DFT results

adsorbate-free Mo(110), Si atom (in SiH2; bonded to 2 H, and to 4 Mo of the surface) of the adsorbed product of the step SiH3* → SiH2* + H* (earlier: SiH4 dissociates at its bond to H), surface concentration Γ = 0.89 nm⁻²
functional: RPBE ΔSCF on r2SCAN+rVV10 geometries
remark: its lab check passed, but had no case like this; the product may have lower forms
BE(Si 2p3/2) relative to the Fermi edge with single-line experimental calibration: 99.20 eV

bare CoSi2(111), ending in a Si-Co-Si trilayer, Si atom (in C2H6ClSi; bonded to 2 C and Cl, and to Co of the surface) of reacted SiMe2Cl2 (split into C2H6ClSi (on Co) and Cl (on Co and Si)), coverage 0.91 per nm²
functional: PBEsol ΔSCF on r2SCAN+rVV10 geometries
remark: its lab check passed, but had no case like this; other products may be lower
BE(Si 2p3/2) relative to the Fermi edge with single-line experimental calibration: 100.03 eV
Si 2p3/2 CLS relative to the substrate component: 0.46 eV

bare, unpassivated (001) surface of the C54 polymorph of TiSi2, surface Si atom (bonded to 2 Si and 4 Ti, and to C of the adsorbate; 0.2 Å above the adsorbate-free surface's top heavy atom) beside reacted InMe3 (split into C2H6In (on Si and Ti) and CH3 (on Si)), surface concentration Γ = 0.64 nm⁻²
functional: PBEsol ΔSCF on r2SCAN+rVV10 geometries
remark: its lab check passed, but had no case like this; the thin slab distorts; the surface is metastable, as it has a lower form; other products may be lower
BE(Si 2p3/2) relative to the Fermi edge with single-line experimental calibration: 99.51 eV
Si 2p3/2 CLS relative to the substrate component: 0.35 eV

amorphous SiO2 with 4.1 OH groups/nm², Si atom (in C4H10O2Si; bonded to 2 O, and to 2 O of the surface) of the adsorbed product of the step O-H* + O-Si(OEt)3* → (O)2Si(OEt)2* + EtOH (earlier: Si(OEt)4 binds at O-H and loses OEt as EtOH), surface concentration Γ = 0.69 nm⁻²
functional: r2SCAN ΔSCF on r2SCAN+rVV10 geometries
remark: its lab check passed, but had no case like this; one small patch, and a learned potential made the glass; the surface is metastable, as it has a lower form; the product may have lower forms
silicon 2p3/2 ionisation energy referred to the adsorbate-free surface's vacuum level after calibration against a single measured line: 108.60 eV
Si 2p3/2 CLS relative to the substrate component: -0.26 eV
Si 2p3/2 XPS shift due to initial-state effects, measured from the substrate's own peak: -0.39 eV
final-state (screening) contribution to the Si 2p3/2 binding energy shift from the substrate line: 0.13 eV

clean NiSi(010) (Pnma setting, b the shortest axis), surface Si atom (bonded to 4 Ni and Si, and to C of the adsorbate; 0.2 Å above the adsorbate-free surface's top heavy atom; one of 2 alike) beside reacted AlMe3 (split into C2H6Al (on Ni and Si) and CH3 (on Si)), surface concentration Γ = 0.89 nm⁻²
functional: PBEsol ΔSCF on r2SCAN+rVV10 geometries
remark: its lab check passed, but had no case like this; the thin slab distorts; the surface is metastable, as it has a lower form; other products may be lower
BE(Si 2p3/2) relative to the Fermi edge with single-line experimental calibration: 99.45 eV
Si 2p3/2 CLS relative to the substrate component: -0.32 eV

clean (100) surface of silicon with p(2×2) ordering of buckled dimers, surface Si atom (bonded to 3 Si, and to O of the adsorbate; 0.4 Å below the adsorbate-free surface's top heavy atom) beside intact adsorbed hexafluoroacetylacetone (enol), surface concentration Γ = 0.85 nm⁻²
functional: r2SCAN ΔSCF on r2SCAN+rVV10 geometries
remark: its lab check passed, but had no case like this
silicon 2p3/2 ionisation energy referred to the adsorbate-free surface's vacuum level after calibration against a single measured line: 105.09 eV
Si 2p3/2 CLS relative to the substrate component: 0.84 eV
Si 2p3/2 XPS shift due to initial-state effects, measured from the substrate's own peak: 0.53 eV
final-state (screening) contribution to the Si 2p3/2 binding energy shift from the substrate line: 0.31 eV

(2×2)-O/Ru(0001) (0.25 ML, hcp hollow), Si atom (in C3H9Si; bonded to 3 C, and to O of the surface) of reacted SiMe3Cl (split into C3H9Si (on O) and Cl (on Ru)), surface concentration Γ = 0.99 nm⁻²
functional: RPBE ΔSCF on r2SCAN+rVV10 geometries
remark: its lab check passed, but had no case like this; other products may be lower
BE(Si 2p3/2) relative to the Fermi edge with single-line experimental calibration: 100.45 eV

Si0.5Ge0.5(100)-2×1 with 1 ML of H (one on every dimer atom), surface Si atom (bonded to H, Si and Ge, and to C of the adsorbate; level with the adsorbate-free surface's top heavy atom) beside reacted CF2 (inserted into a surface Ge-Si bond), surface concentration Γ = 0.82 nm⁻²
functional: HSE06 ΔSCF on r2SCAN+rVV10 geometries
remark: one random arrangement of the alloy; other products may be lower
silicon 2p3/2 ionisation energy referred to the adsorbate-free surface's vacuum level after calibration against a single measured line: 104.41 eV
Si 2p3/2 CLS relative to the substrate component: 0.40 eV

bare β-Si3N4 (0001) surface, surface Si atom (bonded to 3 N, and to S of the adsorbate; 0.3 Å below the adsorbate-free surface's top heavy atom) beside reacted EtSH (split into C2H5S (on N and Si) and H (on Si)), surface concentration Γ = 0.67 nm⁻²
functional: r2SCAN ΔSCF on r2SCAN+rVV10 geometries
remark: its lab check passed, but had no case like this; the surface is metastable, as it has a lower form; other products may be lower
silicon 2p3/2 ionisation energy referred to the adsorbate-free surface's vacuum level after calibration against a single measured line: 106.89 eV
Si 2p3/2 CLS relative to the substrate component: 0.08 eV
Si 2p3/2 XPS shift due to initial-state effects, measured from the substrate's own peak: 0.27 eV
final-state (screening) contribution to the Si 2p3/2 binding energy shift from the substrate line: -0.19 eV

adsorbate-free Ir(111), Si atom (in H3NSi3; bonded to H and N, and to 3 Ir of the surface) of reacted trisilylamine (split into H3NSi3 (on Ir) and 6 × H (on Ir)), surface concentration Γ = 0.98 nm⁻²
functional: RPBE ΔSCF on r2SCAN+rVV10 geometries
remark: its lab check passed, but had no case like this; other products may be lower
BE(Si 2p3/2) relative to the Fermi edge with single-line experimental calibration: 100.19 eV

bare cubic TaN(100), distorted, Si atom (bonded to 2 C and 2 N, and to N of the surface) of intact adsorbed SiMe2(NMe2)2, coverage 0.65 per nm²
functional: RPBE ΔSCF on r2SCAN+rVV10 geometries
remark: its lab check passed, but had no case like this; the thin slab distorts; the surface is metastable, as it has a lower form; partly dissociated, with a bond stretched by over 18%; the slab is probably too thin, so it may be 0.4 eV off
BE(Si 2p3/2) relative to the Fermi edge with single-line experimental calibration: 101.72 eV

pristine RuAl(110), Si atom (bonded to 2 H and 2 Cl) of intact adsorbed SiH2Cl2, surface concentration Γ = 1.00 nm⁻²
functional: RPBE ΔSCF on r2SCAN+rVV10 geometries
remark: its lab check passed, but had no case like this; at best metastable, as a reacted form is lower
BE(Si 2p3/2) relative to the Fermi edge with single-line experimental calibration: 102.29 eV

Ge(100)-(2×1) with every dimer capped by one OH and one H, the OH groups aligned on one side of the row, Si atom (in SiH3; bonded to 3 H, and to O of the surface) of the adsorbed product of the step O-H* + SiH3(NiPr2) → O-SiH3* + HNiPr2, surface concentration Γ = 0.78 nm⁻²
functional: PBEsol ΔSCF on r2SCAN+rVV10 geometries
remark: its lab check passed, but had no case like this; the product may have lower forms
silicon 2p3/2 ionisation energy referred to the adsorbate-free surface's vacuum level after calibration against a single measured line: 105.54 eV